Calculated properties

Task: estimate the HSE06 on r2SCAN geometries result for a Ga atom (neighbours O at 1.84, 1.88, 1.89 and 1.98 Å; nearest metal Ga at 2.89 Å; 1.8 Å from the defect) at an O vacancy (charge +1; the missing O was bonded to 3 Ga; nearest metals Ga at 1.8 Å, Ga at 1.9 Å, Ga at 2.5 Å, Zn at 3.1 Å and Ga at 3.4 Å) in amorphous Ga-Zn oxide (Ga:Zn = 5:1) (remark: not checked against measurements; a learned potential made the glass; this method's Ga and In couplings were 30 to 70% too small in two measured radicals; the isotropic part lacks core polarization; this form is never the stable one in HSE06).
Answer: ⁶⁹Ga isotropic HFC constant 519 MHz, gallium-69 principal hyperfine value of least magnitude 494 MHz, intermediate-magnitude principal component of the gallium-69 hyperfine interaction 497 MHz and ⁶⁹Ga hyperfine coupling Azz (largest-magnitude principal value) 565 MHz

Task: estimate the transition-state theory on HSE06-D3(BJ)//r2SCAN+rVV10 result for the reaction N-H* + Ru(acac)3 → N-Ru(acac)2* + Hacac (Ru(acac)3 = tris(acetylacetonato)ruthenium) on amorphous Si3N4 surface with 4.3 NH2 nm⁻² and 4.3 NH nm⁻² (2.33 nm² supercell, gas pressure 10 Pa) (remark: r2SCAN+rVV10 missed its lab check on sticking probabilities; its edge-sharing tetrahedra may be unusually reactive; one patch of a glass that a learned potential made; the slab has a lower form).
Answer: Arrhenius activation energy referenced to the adsorbed state at 250 °C 1.65 eV, base-10 logarithm of the unimolecular rate constant from the adsorbed state in s⁻¹ at 250 °C -3.2, log10(k_rev/s⁻¹) at 250 °C 7.9 and log10 of the reaction probability per surface collision at 250 °C -11.9

Q: What does harmonic transition-state theory on rev-vdW-DF2 give for the decomposition of surface-bound CH3N(CH3)CHO to surface-bound CH3N(CH3)CO and hydrogen adatom on Cu(111) (remark: this method missed its lab check on barriers)?
A: The log₁₀ of the forward rate constant kf (s⁻¹) at 200 °C is 3.0, the log₁₀ of the forward rate constant kf (s⁻¹) at 300 °C is 4.7, the log₁₀ of the forward rate constant kf (s⁻¹) at 400 °C is 5.9, the log10 of the reverse rate constant in s⁻¹ at 300 °C, per site at unit coverages is 7.3 and the log10 of the reactive sticking coefficient at 300 °C is -6.8.

Task: estimate the ωB97X-D3(BJ) result for gaseous SnMeCl⁻ (doublet, anion of: chloro(methyl)tin).
Answer: ZPE 0.967 eV, lowest harmonic vibrational frequency 125 cm^-1 and maximum harmonic wavenumber ν̃_max 3121 cm^-1

Task: estimate the DD-RSH-CAM result for a phosphorus atom occupying a selenium lattice site in zincblende ZnSe in F-43m.
Answer: nearest-neighbor P-Zn distance (charge state +1) 2.40 Å, off-center distance of the P dopant, charge state +1 0.08 Å, nearest-neighbor P-Zn distance (charge state 0) 2.34 Å, off-center distance of the P dopant, charge state 0 0.08 Å, nearest-neighbor P-Zn distance (charge state -1) 2.30 Å and off-center distance of the P dopant, charge state -1 0.01 Å

Q: What does r2SCAN + T-matrix and Boltzmann transport give for Mn on C's site in 3C-SiC in F-43m (charge +2, 3 unpaired electrons, Mn relaxed off the site, like an interstitial beside a vacancy, no free-carrier scattering) (remark: this method missed its lab check on dopants that give free carriers; the defect's scattering is probably a little low; leaves out scattering by the defect's spin or reorientation; may not be converged in the phonon mesh)?
A: The κL at room temperature with 1 × 10¹⁷ defects/cm³ is 502 W m-1 K-1, the kL (300 K, defect conc. 1e18 cm⁻³) is 478 W m-1 K-1, the kL (300 K, defect conc. 1e19 cm⁻³) is 360 W m-1 K-1 and the κ_latt(300 K) at a defect concentration of 1×10²⁰ cm⁻³ is 177 W m-1 K-1.

Task: estimate the PBEsol ΔSCF on r2SCAN+rVV10 geometries result for a surface Hf atom (bonded to 6 O, and to N of the adsorbate; 1.5 Å below the adsorbate-free surface's top heavy atom) beside the adsorbed product of the step O-H* + O-Hf(NMe2)3* → (O)2Hf(NMe2)2* + HNMe2 (earlier: Hf(NMe2)4 binds at O-H and loses NMe2 as HNMe2) on hydroxyl-covered monoclinic HfO2(-111) with OH densities of 2.3 nm⁻² (terminal) and 2.3 nm⁻² (bridging) (surface coverage 0.76 nm⁻²) (remark: its lab check passed, but had no case like this; the product may have lower forms; less sure for a transition metal in a compound).
Answer: Hf 4f7/2 binding energy shift relative to the substrate peak -0.07 eV

Q: What does PBEsol ΔSCF on r2SCAN+rVV10 geometries give for a C atom (in CH3; bonded to 3 H, and to 3 Mo of the surface) of the adsorbed product of the step OMe* → O* + CH3* (earlier: OMe is adsorbed alone) on adsorbate-free Mo (110) facet (surface coverage 0.89 nm⁻²) (remark: the product may have lower forms)?
A: The C 1s BE (vs. EF, one-point calibration to experiment) is 284.23 eV.

Task: estimate the HSE06 on r2SCAN+rVV10 geometries result for the 180° wall between polar domains on the (21-30) plane of wurtzite CdSe (stepped IDB* (a kink each 2½ cells), propagating through movement of those kinks, under +3% c-plane biaxial strain) (remark: not checked against measurements; small changes of the gap are unreliable).
Answer: calculated bandgap (of a single domain, on the supercell's k-mesh) 1.37 eV, calculated bandgap (with the walls, on the supercell's k-mesh) 1.37 eV, valence band maximum referenced to the monodomain VBM 0.02 eV and conduction band minimum relative to that of a single domain 0.02 eV

Q: What does ωB97M-V//ωB97X-D3(BJ) give for gaseous HfCl(OMe) (name: chloro(methoxo)hafnium)?
A: The Hf(5d) character of the attached electron's orbital at the anion's equilibrium geometry is 94 %, the proportion of the additional electron's orbital in the relaxed negative ion not described by the free atoms' occupied shells is 5 % and the √⟨r²⟩ of the excess-electron orbital at the anion's equilibrium structure is 1.6 Å.

Task: estimate the r2SCAN result for an O atom (bonded to 3 In and 1 Zn; 3.68 Å from the defect) at an O vacancy holding one H (charge +1; as H on metal; the missing O was bonded to 2 In, 1 Ga and 1 Zn; nearest metals Ga at 2.0 Å, Zn at 2.2 Å, In at 2.4 Å, In at 2.6 Å and In at 2.8 Å) in a-InGaZnO (In:Ga:Zn = 4:1:1) (remark: not checked against measurements; a learned potential made the glass; without the cell's charged background, about 0.2 eV higher per unit of positive charge; with the core hole its sign may differ).
Answer: O 1s binding energy shift without final-state effects, relative to the O average in the defect-free film 0.22 eV and initial-state chemical shift of the O 1s XPS binding energy from the same atom's defect-free value 0.10 eV

Task: estimate the ωB97M-V//PBE0-D3(BJ) result for the gas-phase reaction RhCl3 + H2 → RhHCl2 + HCl (remark: not checked against measurements; unsure, as CCSD(T) disagrees; a ground state's spin is unsure).
Answer: enthalpy of reaction at 298 K -30.7 kJ/mol, ΔG (298 K, 1 bar) -41 kJ/mol, ΔG (500 K, 1 bar) -48 kJ/mol and ΔG (700 K, 1 bar) -55 kJ/mol